Computed values

With ωB97M-V/C-PCM//B3LYP-D4, we obtain for the aqueous reaction HF + C6H8O3Si (SMILES O[Si](O)(O)c1ccccc1) → SiF(OH)3 + C6H6 (SMILES c1ccccc1) (un-ionized molecules at 1 M in pure water, without explicit solvation) (remark: checked against only a few measurements) a Gibbs energy of reaction at 25 °C of -145.5 kJ/mol.

Calculations on the reaction Ru(CO)5* + O* → Ru(CO)4* + CO2* on the Ru(0001) surface with harmonic transition-state theory on r2SCAN+rVV10//rev-vdW-DF2 (remark: the same calculation in rev-vdW-DF2 missed its lab check on barriers; a ligand is bound by another atom than usual; the barrier may be far too high, as the path may not begin at the reactant's lowest pose; the path's real top is probably higher; only an estimate, as no saddle converged) yield a log10 of the forward rate constant in s⁻¹ (200 °C, per site at unit coverages) of -6.1, a log10 of the forward rate constant in s⁻¹ (300 °C, per site at unit coverages) of -2.9, a log10 of the forward rate constant in s⁻¹ (400 °C, per site at unit coverages) of -0.7 and a log10 of the backward rate constant in s⁻¹ (300 °C, per site at unit coverages) of 8.5.

Calculations on C on As's site next to C on As's site in CuAu-I ordered InGaAs2 (P-4m2) (In and Ga in alternate (001) planes (the real alloy is mostly random), charge +2, C1 symmetry, local vibrational mode: the 3rd highest of 4 found about its light atoms) with DFT-r2SCAN yield an isotope shift of the harmonic wavenumber (¹³C in place of ¹²C at both of the defect's C) of -8.2 cm-1.

Calculations on an O atom (bonded to 2 In, 1 Ga and 1 Zn; 2.68 Å from the defect) at an O vacancy (charge 0; the missing O was bonded to 2 In and 1 Ga; nearest metals Zn at 1.5 Å, Ga at 1.8 Å, In at 2.2 Å, In at 2.4 Å and In at 3.7 Å) in a-InGaZnO (In:Ga:Zn = 1:2:1) with LAK on r2SCAN geometries (remark: such values missed their lab check; a learned potential made the glass; the sign means little, as η is near 1) yield a quadrupole coupling C_Q of ¹⁷O of -3.82 MHz.

Calculations on ZnTe (F-43m) with Cu on 6.25% of the Zn sites (1.1×10²¹ cm⁻³) (periodic array of neutral dopants, at the undoped r2SCAN+rVV10 lattice, no spin-orbit coupling) with DFT-r2SCAN (remark: the same calculation in HSE06 missed its lab check) yield a rise of the absorption edge (undoped host with as many holes in rigid bands) of 0.454 eV, an optical effective mass (undoped host with as many holes in rigid bands) of 0.543 m_e and a unscreened plasma energy (undoped host with as many holes in rigid bands) of 1.68 eV.

With DFT-r2SCAN, we obtain for an O vacancy with added F near the interface of SiO2 on Si(001) (model 3) (0.3 Å into the Si from interface 1) (remark: one site in one model; the same calculation in HSE06 missed its lab check) a transition level above valence band of Si (+1/-1) of 0.68 eV.

With RPBE//rev-vdW-DF2, we obtain for Mo(cyclo[CCHCHCHCHCH])(a) → Mo(a) + cyclo[CCHCHCHCHCH](a) on the Mo(321) facet precovered by C at 7.2 per nm² (slab cell with a surface area of 1.11 nm²) (remark: this method puts whole depositions too far uphill; the surface itself rearranges; the layer rearranges into a higher form than its reference, and a lower one may exist) a reaction energy (each species adsorbed separately) of 0.13 eV.

With DFT-r2SCAN, we obtain for a Zn atom (bonded to 4 O; to 5 O without the defect; 2.04 Å from the defect) at an O vacancy with one H 3.9 Å away (charge -1; as H on metal; the missing O was bonded to 1 Ga and 3 Zn; the metals nearest to the vacant site are Zn at 1.5 Å, Zn at 1.6 Å, Zn at 1.8 Å, Zn at 2.0 Å and Zn at 3.3 Å) in amorphous Ga-Zn mixed oxide with a molar Ga-to-Zn ratio of 1:2 (remark: such values missed their lab check; a learned potential made the glass; metals trap two of the electrons, and in HSE06 such forms are almost never as stable as charge +1) a quadrupole coupling C_Q of ⁶⁷Zn of 16.0 MHz and a field-gradient asymmetry η of 0.62.

Calculations on the hydrogen–titanium complex (H_i–Ti_Hf) in baddeleyite-type hafnium oxide (M_tot = 0 μ_B at q = -1, M_tot = 1 μ_B at q = -2, metastable state at q = -1) with DD-r2SCAN (remark: one charge is never the lowest (negative U); the pair isn't bound at some charges) yield a mass-weighted displacement ΔQ between the charge states (-1/-2) of 1.73 amu^½ Å and a largest displacement of an atom between the charge states (-1/-2) of 0.14 Å.

With harmonic transition-state theory on rev-vdW-DF2, we obtain for the reaction SiH3N(CH3)2* → N(CH3)2* + SiH3* on Ni-terminated δ-Ni2Si(100) (axes b < a < c) precovered with 22.9 Ni per nm² (1.05 nm² cell) (remark: this method missed its lab check on clean surfaces' barriers; a pose with a barely broken bond is lower; an adsorbed state may be short-lived; it may split as it lands; may be too fast, as any rise to the separated fragments isn't counted) a log10 of the forward rate constant in s⁻¹ (200 °C) of 1.7, a log10 of the forward rate constant in s⁻¹ (300 °C) of 3.6 and a log10 of the forward rate constant in s⁻¹ (400 °C) of 5.0.

With HSE06 at r2SCAN's lattice, we obtain for the zirconium–aluminum complex (Zr_La–Al_La) in A-lanthanum oxide (charge -1, C1 symmetry, local vibrational mode: the highest of 4 found about its light atoms, mainly a stretch of O-Al) (remark: its lab check passed, but had no case like this) a harmonic wavenumber of 729 cm-1.

With r2SCAN ΔSCF on HSE06 geometries, we obtain for an O atom (bonded to 1 H at 1.02 Å, 1 Si at 1.75 Å and 1 Al at 1.85 Å; bonded to the added H; 0.5 Å into the amorphous SiO2 from the interface) at interstitial H (charge +1; 0.1 Å into the amorphous Al2O3 from the interface) in a stack of amorphous SiO2 with an amorphous Al2O3 overlayer (remark: atoms' shifts narrowly missed their lab check; one small model of the interface; includes a wider rearrangement of the stack) a core-level O 1s binding-energy shift (relative to the same atom without the defect) of 2.36 eV.

With ωB97X-D3(BJ), we obtain for the product complex of the gas-phase protolysis Rh(CH2CHCH2)(CO)2 + CH3SH → Rh(CH3S)(CO)2 + CH3CHCH2 (singlet) a Rh-C distance (bond that the reaction breaks) of 2.30 Å, a Rh-C Mayer bond order (bond that the reaction breaks) of 0.81, a H-S distance (bond that the reaction breaks) of 4.45 Å, a H-S Mayer bond order (bond that the reaction breaks) of 0.00, a Rh-S distance (bond that the reaction forms) of 2.30 Å and a Rh-S Mayer bond order (bond that the reaction forms) of 0.83.

Calculations on substitutional O on the N site near the interface of Si3N4 on the polar faces of Al0.25Ga0.75N (in Al0.25Ga0.75N, 4.1 Å from the metal-polar Al0.25Ga0.75N(0001)/Si3N4 interface (no. 1)) with TASK (remark: one site in one model; a metastable level in HSE06; the same calculation in HSE06 missed its lab check) yield a transition level above valence band of Al0.25Ga0.75N (+1/0) of 3.67 eV and a transition level above valence band of Al0.25Ga0.75N (0/-1) of 3.56 eV.

With ωB97M-V/C-PCM//B3LYP-D4, we obtain for the aqueous cleavage of the Si-O bond of Si(OH)2F-OSi(OH)3 (a cluster model of SiO2) by HF (4 further explicit waters, etchant at 1 mol/L, associative path) (remark: this method missed its lab check) a Gibbs energy of the reactant complex relative to the separated reactants (25 °C) of 11.8 kJ/mol, a Gibbs energy of the first transition state relative to the separated reactants (Si-F forms, 25 °C) of 50.3 kJ/mol, a Gibbs energy of the first intermediate relative to the separated reactants (adduct, 25 °C) of 30.5 kJ/mol, a Gibbs energy of the second transition state relative to the separated reactants (H transfer, 25 °C) of 41.3 kJ/mol, a Gibbs energy of the second intermediate relative to the separated reactants (adduct, 25 °C) of 32.9 kJ/mol and a Gibbs energy of the third transition state relative to the separated reactants (Si-O breaks, 25 °C) of 36.0 kJ/mol.

With DFT-r2SCAN, we obtain for a Ga atom (neighbours O at 1.81, 1.83, 1.85 and 1.87 Å; nearest metal Zn at 3.17 Å; 2.56 Å from the defect) at interstitial H (charge +1; as a hydroxyl; nearest metals Ga at 2.4 Å, Zn at 2.5 Å, Ga at 2.6 Å, Zn at 3.1 Å and Zn at 3.1 Å) in amorphous Ga-Zn mixed oxide with a molar Ga-to-Zn ratio of 1:1 (remark: not checked against measurements; a learned potential made the glass; includes a lasting rearrangement of the glass; without the cell's charged background, about 0.2 eV higher per unit of positive charge; with the core hole its sign may differ) an initial-state Ga 1s binding-energy shift (relative to its element's mean in the defect-free film) of 0.10 eV and an initial-state Ga 1s binding-energy shift (relative to the same atom without the defect) of 0.30 eV.

With optB88-vdW//rev-vdW-DF2, we obtain for the reaction Al(CH3CH(CH2)CH3)Cl* → AlCl* + CH3CH(CH2)CH3* on Al-terminated D023-ZrAl3(110) (remark: this method puts whole depositions too far uphill) a reaction energy (each species adsorbed separately) of 0.43 eV.

Calculations on the reaction O-Cu(acac)* + H2 → O-CuH* + Hacac (co-reactant's ligand exchange; following O-H* + Cu(acac)2 → O-Cu(acac)* + Hacac; the grafted Cu is bonded to one O of the surface) on α-cristobalite SiO2(101) with 4.9 single silanols per nm² (1.63 nm² cell) with ωB97M-V//r2SCAN+rVV10 (remark: r2SCAN+rVV10 missed its lab check on barriers) yield an activation barrier (from the adsorbed state) of 1.32 eV, a transition-state energy (relative to the separated reactants) of 1.22 eV, a reverse barrier (from the adsorbed products) of 0.81 eV and an overall barrier (largest rise from any state to a later one, desorption included) of 1.63 eV.

With LAK on r2SCAN geometries, we obtain for Ge-doped BAs (F-43m, 5.7×10²⁰ cm⁻³, 1.56% of B sites substituted) (neutral dopants in a periodic supercell, undoped r2SCAN lattice parameters, without SOC) (remark: not checked against measurements) a calculated band gap of the undoped host of 1.719 eV.

With r2SCAN-D4//ωB97X-D3(BJ), we obtain for the gas-phase dissociation Ti(tBu)(OMe)3 → Ti(OMe)3 + tBu (remark: not checked against measurements) a bond dissociation energy at 0 K of 2.03 eV.

Calculations on an ordered monolayer of the amine C8H19N (R-NH2 → RNH2*, R = octyl) on clean β-Ga2O3 (010) surface (1.46 molecules per square nanometre, with 1 in the computational cell) with r2SCAN+rVV10 on rev-vdW-DF2 geometries (remark: this kind of calculation missed its lab check; such changes were mostly too negative) yield a change in work function on coating (the step in the vacuum level, with no band bending) of -1.14 eV.

With r2SCAN+rVV10, we obtain for an O vacancy near the interface of amorphous ZrO2 on amorphous Al2O3 (1.9 Å into the amorphous Al2O3 from interface 1, total charge 0, reaction: the O vacancy + H2 → 2 H on its cations) (remark: one path at one site in one model; not checked against measurements) a forward barrier of 1.11 eV, a reverse barrier of 2.37 eV and a reaction energy (final less initial state) of -1.26 eV.

Calculations on a surface Y atom (bonded to 5 O, and to S of the adsorbate; 1.5 Å below the adsorbate-free surface's top heavy atom) beside reacted EtSH (split into C2H5S (on Y) and H (on O)) on hydroxylated bixbyite Y2O3(111) surface with 3.1 bridging OH groups per nm² (coverage 0.52 × 10¹⁴ cm⁻²) with r2SCAN ΔSCF on r2SCAN+rVV10 geometries (remark: its lab check passed, but had no case like this; other products may be lower; less sure for a transition metal in a compound) yield a core-level Y 3d5/2 binding-energy shift (relative to the substrate's own line) of 0.31 eV, an initial-state part of the Y 3d5/2 shift (relative to the substrate's own line) of 0.41 eV and a final-state (screening) part of the Y 3d5/2 shift (relative to the substrate's own line) of -0.10 eV.

With DFT-r2SCAN, we obtain for a Zn atom (bonded to 4 O; 2.33 Å from the defect) at interstitial H (charge -1; as a hydroxyl; nearest metals Zn at 2.3 Å, Ga at 2.5 Å, In at 2.7 Å, In at 3.0 Å and Ga at 3.1 Å) in a-InGaZnO (In:Ga:Zn = 2:3:1) (remark: not checked against measurements; a learned potential made the glass; it may ionize in a larger cell; metals trap two of the electrons, and in HSE06 such forms are almost never as stable as charge +1; includes a lasting rearrangement of the glass; without the cell's charged background, about 0.2 eV higher per unit of positive charge; with the core hole its sign may differ) an initial-state Zn 1s binding-energy shift (relative to its element's mean in the defect-free film) of -0.07 eV and an initial-state Zn 1s binding-energy shift (relative to the same atom without the defect) of 0.03 eV.

Calculations on the reaction CH2CHCH2* + O* → CH2CHCH* + OH* on Rh(100) with r2SCAN+rVV10//rev-vdW-DF2 (remark: the same calculation in rev-vdW-DF2 missed its lab check) yield an activation barrier from the separately adsorbed reactants of 1.08 eV.

Calculations on the reaction As-Se + HCl → As-Cl + H-Se of one molecule with one As-Se bond in As2Se3 glass (at one 2.4 Å bond picked as typical, with the attacked As bonded to 3 Se, and the leaving Se to 1 Se and 1 As at an angle of 97° to the bond) with r2SCAN+rVV10 (remark: a learned potential made the glass; includes a lasting rearrangement of the glass) yield a zero-point correction to the energy of the molecule beside the bond before it reacts (relative to the free gas and the empty glass) of 0.03 eV and a zero-point correction to the reaction energy (from the free gas and the empty glass) of 0.05 eV.

With HISS + one-dimensional multiphonon theory with HSE06 coupling, we obtain for Tc on Al's site in alpha-Al2O3 (R-3c) (net spin 2 μB at charge +2 and 3 μB at charge +1) (remark: such values missed their lab check badly, and real capture can be far faster) a direct multiphonon capture cross-section at 300 K (hole capture at charge +1) of 2.4e-18 cm².

With optB88-vdW//rev-vdW-DF2, we obtain for the splitting of surface-bound CH3CN into surface-bound CH2CN and H on the Al/Co-terminated (110) face of CoAl already carrying 14.3 adsorbed aluminum atoms per square nanometer (slab cell with a surface area of 0.91 nm²) (remark: the same calculation in rev-vdW-DF2 missed its lab check on clean surfaces' barriers) an activation barrier from the adsorbed reactant of 0.96 eV, a reverse activation barrier from the separately adsorbed products of 1.36 eV, an energy of the transition state relative to the gas-phase reactant of -0.48 eV and an energy of the transition state less that on the clean surface, both relative to the gas of 0.09 eV.

With DFT-r2SCAN, we obtain for an O atom (bonded to 2 In, 1 Ga and 1 Zn; 2.73 Å from the defect) at an O vacancy holding one H (charge -1; as H on metal; the missing O was bonded to 1 In, 2 Ga and 1 Zn; nearest metals Zn at 2.1 Å, In at 2.2 Å, Ga at 2.2 Å, Ga at 2.8 Å and Zn at 3.1 Å) in a-InGaZnO (In:Ga:Zn = 1:4:1) (remark: not checked against measurements; a learned potential made the glass; it may ionize in a larger cell; metals trap two of the electrons, and in HSE06 such forms are almost never as stable as charge +1; without the cell's charged background, about 0.2 eV higher per unit of positive charge; with the core hole its sign may differ) an initial-state O 1s binding-energy shift (relative to its element's mean in the defect-free film) of -0.59 eV and an initial-state O 1s binding-energy shift (relative to the same atom without the defect) of -0.30 eV.

With PBEsol ΔSCF on r2SCAN+rVV10 geometries, we obtain for a surface Mg atom (bonded to 5 O, and to F of the adsorbate; 0.1 Å above the adsorbate-free surface's top heavy atom; one of 4 alike) beside the adsorbed product of the step WF6 → WF5* + F* on bare MgO(100) (coverage 0.71 per nm²) (remark: its lab check passed, but had no case like this; its calibration, in a metal, may not carry over; the product may have lower forms) a core-level Mg 2p3/2 binding energy (from the vacuum level of the adsorbate-free surface, calibrated to one measured line) of 53.66 eV.

Calculations on the phosphorus self-interstitial (P_i) in zinc-blende indium phosphide (F-43m) (spin state with total moment 1 μB for defect charge 0 and 0 μB for defect charge -1) with DD-r2SCAN yield a transition level above valence band (0/-1) of 1.33 eV and a transition level below conduction band (0/-1) of 0.15 eV.

Calculations on CH3CH(OH)CH3 on a clean copper (100) surface (molecular adsorbate, areal density 0.99 nm⁻²) with r2SCAN+rVV10 yield a deformation energy of the surface of 0.04 eV, a deformation energy of the adsorbate of 0.05 eV, an interaction energy of the deformed adsorbate and surface of -0.89 eV and a nonlocal dispersion term of the adsorption energy of -0.32 eV.